First-principles data

compound & case & method & remark & O 1s XPS binding energy shift (initial-state approximation) referenced to the mean of all O sites in the defect-free film [eV] & initial-state chemical shift of the O 1s XPS binding energy from the same atom's defect-free value [eV] \\
\hline
low-density non-crystalline InGaZnO4 (mass density 4.75 g/cm³) & O atom (bonded to 1 In and 2 Ga; 3.64 Å from the defect) at interstitial H (charge +1; as a hydroxyl; nearest metals Ga at 2.5 Å, Ga at 2.5 Å, Zn at 2.6 Å, In at 2.9 Å and In at 3.2 Å) & r2SCAN meta-GGA & not checked against measurements; a learned potential made the glass; the structure isn't a minimum in HSE06; without the cell's charged background, about 0.2 eV higher per unit of positive charge; with the core hole its sign may differ & 0.29 & 0.15 \\